{"formula": "polar orthorhombic hafnia", "sg": "Pca21", "case": "Y_Hf–V_O complex, charge +2, spin 1/2, on the O site with 3 Hf at a mean 2.10 Å, about C1 symmetry, nucleus: Hf with 7 O at 2.08 to 2.23 Å, 2.11 Å from the atom with the most spin", "xc": "DD-PBE0 on HSE06 geometries", "remark": "the electron may be partly the host's own; the isotropic part lacks core polarization", "A_iso(¹⁷⁷Hf) [MHz]": -15.6, "dipolar ¹⁷⁷Hf hyperfine coupling constant T (A∥ = a_iso + 2T) [MHz]": -0.42}
{"formula": "HZO (HfZrO4)", "sg": "Pc", "case": "Mg_Hf–Sr_Hf complex, polar orthorhombic phase, Hf and Zr in alternate (001) planes, charge -1, spin 1/2, about C1 symmetry, nucleus: Hf with 7 O at 2.05 to 2.27 Å, 4.56 Å from the atom with the most spin", "xc": "PBEsol on HSE06 geometries", "remark": "this charge is never the stable one; the isotropic part lacks core polarization", "A_iso(¹⁷⁷Hf) [MHz]": 1.34, "dipolar ¹⁷⁷Hf hyperfine coupling constant T (A∥ = a_iso + 2T) [MHz]": 0.42}
{"formula": "hafnon (hafnium silicate)", "case": "F_O–P_Si complex, charge -1, spin 1/2, about C1 symmetry, nucleus: Hf with 8 O at 2.04 to 2.29 Å, 3.46 Å from the atom with the most spin", "xc": "DD-PBE0 on HSE06 geometries", "remark": "this charge is never the stable one; the isotropic part lacks core polarization", "A_iso(¹⁷⁷Hf) [MHz]": -4.73, "dipolar ¹⁷⁷Hf hyperfine coupling constant T (A∥ = a_iso + 2T) [MHz]": -0.19}